{"formula": "CH₃CHCH adsorbed on Ru/Si-terminated CsCl-type RuSi(110)", "xc": "rev-vdW-DF2", "remark": "this method missed its lab check", "ΔEf [CH₄(g)/H₂(g) reference] [eV]": 2.35}
{"formula": "adsorbed SiH₂ on the Si-terminated (011) facet of PtSi (axes chosen so that b < a < c)", "xc": "rev-vdW-DF2", "remark": "this method missed its lab check", "ΔEf [SiH₄(g)/H₂(g) reference] [eV]": -0.54}
{"formula": "CH3N adsorbed on Hf/N-terminated HfN(100)", "xc": "r2SCAN+rVV10//rev-vdW-DF2", "remark": "the same calculation in rev-vdW-DF2 missed its lab check; the program warned about an electronic state", "E_form (ref. CH₄(g), NH₃(g), H₂(g)) [eV]": 0.57}
{"formula": "atomic H adsorbed on Si-terminated C54-TiSi2(111) precovered with 3.7 N(CH3)2 per nm²", "case": "1.36 nm² surface supercell", "xc": "optB88-vdW//rev-vdW-DF2", "remark": "the same calculation in rev-vdW-DF2 missed its lab check on clean surfaces", "E_form (ref. H₂(g)) [eV]": -0.40, "ΔΔE_ads vs. clean surface (positive = weaker binding) [eV]": -0.15}
{"formula": "Al/Ir-terminated IrAl(110) with adsorbed CNH₂", "xc": "r2SCAN+rVV10//rev-vdW-DF2", "remark": "the same calculation in rev-vdW-DF2 missed its lab check", "E_form (ref. CH₄(g), NH₃(g), H₂(g)) [eV]": 1.07}
{"formula": "CHCHCCH* on Ir(211)", "xc": "RPBE//rev-vdW-DF2", "remark": "the same calculation in rev-vdW-DF2 missed its lab check", "ΔEf [CH₄(g)/H₂(g) reference] [eV]": 4.87}
{"formula": "Cl dopant at the O site of amorphous In-Ga-O with cation ratio In:Ga = 1:2", "case": "O position with first-shell Ga at 1.84, 1.88 Å and In at 2.17 Å in the undefected host, EF at the CB minimum, (1/2)Cl₂ and (1/2)O₂ as energy references", "xc": "HISS", "remark": "a learned potential made the glass; not checked against measurements; one site in one model; includes a lasting rearrangement of the glass", "energy required to form the defect in charge state -1 [eV]": 3.03}
{"formula": "chlorine-on-oxygen substitutional defect in amorphous indium-gallium-zinc oxide (In:Ga:Zn molar ratio of 3:2:1)", "case": "O site, pre-defect bonds 1.88/1.89 Å to Ga and 2.25/2.29 Å to In, EF = EC, vs. ½Cl₂ and ½O₂", "xc": "HSE06", "remark": "a learned potential made the glass; not checked against measurements; one site in one model", "energy required to form the defect in charge state +1 [eV]": 2.88, "energy required to form the defect in charge state -1 [eV]": 3.38}
{"formula": "substitutional In on an Al site near the amorphous Al₂O₃/amorphous InGaZnO₄ interface", "case": "0.2 Å into the amorphous InGaZnO4 from interface 1, at a site bonded to 5 O, Fermi level at the VBM of amorphous InGaZnO4, against tetragonal In and fcc Al", "xc": "r²SCAN", "remark": "one site in one model; not checked against measurements", "formation energy of the +2 charge state [eV]": 4.04, "formation energy of the +1 charge state [eV]": 4.48, "formation energy of the 0 charge state [eV]": 4.61}
{"formula": "ring fragment cyclo[CCHCHCHCHCH] adsorbed on the Al-terminated Al₃Ti(110) facet", "xc": "r2SCAN+rVV10//rev-vdW-DF2", "remark": "the same calculation in rev-vdW-DF2 missed its lab check", "ΔEf [CH₄(g)/H₂(g) reference] [eV]": 7.37}
{"formula": "nitrogen-on-oxygen substitutional defect in amorphous indium-gallium-zinc oxide (In:Ga:Zn molar ratio of 1:1:4)", "case": "O position with first-shell Zn at 1.90, 1.91 Å and In at 2.07 Å in the undefected host, EF at the CB minimum, (1/2)N₂ and (1/2)O₂ as energy references", "xc": "HISS", "remark": "a learned potential made the glass; not checked against measurements, and a related check on crystals missed; a single hole may be bound too weakly; one site in one model; may include the glass's own relaxation", "energy required to form the defect in charge state 0 [eV]": 4.49}
{"formula": "N on O's site in amorphous InGaZnO4 (cooled at 3 K/ps)", "case": "mean over sites, Fermi level at the conduction band minimum, against ½N2 and ½O2", "xc": "r²SCAN", "remark": "a learned potential made the glass; not checked against measurements, and a related check on crystals missed; a single hole may be bound too weakly", "energy required to form the defect in charge state 0 [eV]": 4.59}
{"formula": "BHOC(CH₃)(CHC(CH₃)(O))/Ni(111)", "xc": "r2SCAN+rVV10//rev-vdW-DF2", "remark": "the same calculation in rev-vdW-DF2 missed its lab check", "E_f (vs. BH₃(g), H₂O(g), CH₄(g), H₂(g)) [eV]": 2.52}
{"formula": "interstitial N₂ molecule in a-InGaZnO of composition In:Ga:Zn = 4:1:1", "case": "void-adjacent site where it sits as molecular N₂ in charge state 0, one N bonded to In at 2.43 Å and the other to no metal, EF at the CBM, relative to N₂ gas", "xc": "r²SCAN", "remark": "a learned potential made the glass; not checked against measurements; without dispersion; one site in one model", "energy required to form the defect in charge state 0 [eV]": 1.30}
{"formula": "adsorbed Ta(NH)I on ε-TaN(10-11) (N termination)", "xc": "rev-vdW-DF2", "remark": "this method missed its lab check", "formation energy relative to Ta(s), HI(g), NH₃(g) and H₂(g) [eV]": -3.28}
{"formula": "Al/Co-terminated CoAl(110) with adsorbed AlH₂", "xc": "rev-vdW-DF2", "remark": "this method missed its lab check", "energy of formation from Al(s) and H₂(g) [eV]": -1.68}
{"formula": "SiCl2CH3 adsorbed on Ni-terminated δ-Ni2Si(100) (axes b < a < c)", "xc": "r2SCAN+rVV10//rev-vdW-DF2", "remark": "the same calculation in rev-vdW-DF2 missed its lab check", "E_f (vs. CH₄(g), SiH₄(g), HCl(g), H₂(g)) [eV]": -3.45}
{"formula": "Ru(Me-amd)(CO)2 adsorbed on Ru(10-11)", "case": "Me-amd: N,N'-dimethylacetamidinate", "xc": "rev-vdW-DF2", "remark": "this method missed its lab check", "formation energy relative to Ru(s), CH₄(g), NH₃(g), H₂O(g) and H₂(g) [eV]": 4.54}
{"formula": "CH₃C(CH)O* on Mo(321)", "xc": "rev-vdW-DF2", "remark": "this method missed its lab check", "E_form (ref. CH₄(g), H₂O(g), H₂(g)) [eV]": 1.04}
{"formula": "interstitial O₂ molecule in a-InZnO with In:Zn = 1:5", "case": "at a site beside a void where it rests at charge -1 as a superoxide ion, with O bonded to Zn at 2.11 Å, Zn at 2.12 Å, and O bonded to Zn at 2.22 Å, Fermi level at the conduction band minimum, against O2 gas", "xc": "DD-PBE0", "remark": "a learned potential made the glass; not checked against measurements, and a related check on crystals missed; without dispersion; one site in one model", "energy required to form the defect in charge state -1 [eV]": 0.92, "energy required to form the defect in charge state -2 [eV]": 0.41}
{"formula": "CH3NCH2CH2N adsorbed on Al/Ni-terminated NiAl(110)", "xc": "r2SCAN+rVV10//rev-vdW-DF2", "remark": "the same calculation in rev-vdW-DF2 missed its lab check", "E_form (ref. CH₄(g), NH₃(g), H₂(g)) [eV]": 2.91}
{"formula": "Al/Rh-terminated RhAl(110) with adsorbed CH₂CHCHC", "xc": "r2SCAN+rVV10//rev-vdW-DF2", "remark": "the same calculation in rev-vdW-DF2 missed its lab check", "ΔEf [CH₄(g)/H₂(g) reference] [eV]": 5.21}
{"formula": "HCOO* on C-precovered Rh(111), 4.0 C nm⁻²", "case": "1.01 nm² surface supercell", "xc": "optB88-vdW//rev-vdW-DF2", "remark": "the same calculation in rev-vdW-DF2 missed its lab check on clean surfaces", "E_form (ref. H₂O(g), CH₄(g), H₂(g)) [eV]": 1.20, "ΔΔE_ads vs. clean surface (positive = weaker binding) [eV]": 0.22}
{"formula": "interstitial O₂ molecule in a-InGaZnO of composition In:Ga:Zn = 2:3:1", "case": "void-adjacent site where it sits as triplet O₂ in charge state 0, neither O bonded to a metal, EF at the CBM, relative to O₂ gas", "xc": "DD-PBE0", "remark": "a learned potential made the glass; not checked against measurements, and a related check on crystals missed; without dispersion; one site in one model", "energy required to form the defect in charge state 0 [eV]": 1.14, "energy required to form the defect in charge state -1 [eV]": 0.39, "energy required to form the defect in charge state -2 [eV]": -1.27}
{"formula": "CH₃CH(CH₃)NC(CH₃)NC(CH₂)CH₂* on Cu(111)", "xc": "RPBE//rev-vdW-DF2", "remark": "the same calculation in rev-vdW-DF2 missed its lab check", "E_form (ref. CH₄(g), NH₃(g), H₂(g)) [eV]": 11.04}
{"formula": "CH₂CN adsorbed on the Si-terminated NiSi₂(111) surface", "xc": "optB88-vdW//rev-vdW-DF2", "remark": "the same calculation in rev-vdW-DF2 missed its lab check", "E_form (ref. CH₄(g), NH₃(g), H₂(g)) [eV]": 2.85}
{"formula": "Co/Si-terminated CoSi₂(110) with adsorbed CH₃CNCH₃", "xc": "optB88-vdW//rev-vdW-DF2", "remark": "the same calculation in rev-vdW-DF2 missed its lab check", "E_form (ref. CH₄(g), NH₃(g), H₂(g)) [eV]": 1.81}
{"formula": "Al/Sc-terminated Al₃Sc(111) with adsorbed AlHI", "xc": "RPBE//rev-vdW-DF2", "remark": "the same calculation in rev-vdW-DF2 missed its lab check", "energy of formation from Al(s) and HI(g) [eV]": -1.53}
{"formula": "O_i defect in amorphous Ga-Zn oxide, cation ratio Ga:Zn = 5:1", "case": "site hosting a peroxo group at defect charge 0, each O bound to two Ga (1.94, 2.03 Å for one and 1.91, 2.08 Å for the other), Fermi level at the bottom of the conduction band, with respect to 1/2 O₂", "xc": "r²SCAN", "remark": "a learned potential made the glass; not checked against measurements, and a related check on crystals missed; one site in one model", "energy required to form the defect in charge state 0 [eV]": 1.04, "energy required to form the defect in charge state -2 [eV]": -2.12}
{"formula": "F on O's site in amorphous In-Ga oxide (In:Ga = 1:1)", "case": "at an O site originally bonded to Ga at 1.85 Å, Ga at 1.88 Å, Ga at 2.04 Å, Fermi level at the conduction band minimum, against ½F2 and ½O2", "xc": "DD-PBE0", "remark": "a learned potential made the glass; not checked against measurements; one site in one model; includes a lasting rearrangement of the glass", "energy required to form the defect in charge state +1 [eV]": -0.31}
{"formula": "Al(N(CH₃)₂)2 on Al-terminated RuAl(100)", "xc": "rev-vdW-DF2", "remark": "this method missed its lab check", "formation energy relative to Al(s), CH₄(g), NH₃(g) and H₂(g) [eV]": 1.48}
{"formula": "fluorine-on-oxygen substitutional defect in amorphous indium-gallium-zinc oxide (In:Ga:Zn molar ratio of 1:3:6)", "case": "oxygen position formerly bound to gallium (1.87 Å) and zinc (1.97, 2.05, 2.05 Å), electron chemical potential at the CBM, atomic references ½F₂ and ½O₂", "xc": "HSE06", "remark": "a learned potential made the glass; not checked against measurements; one site in one model; includes a lasting rearrangement of the glass", "energy required to form the defect in charge state +1 [eV]": -0.62}